Calculated properties

[hybrid DFT (HSE06)] tetragonal O1 Te1 Zr1 in P4/nmm, No. 129: theoretical electronic band gap = 1.29 eV
[DFT (r2SCAN)] orthorhombic Al1 Si2 Tm2 in Immm, No. 71: minimum anti-site pair energy = 1.22 eV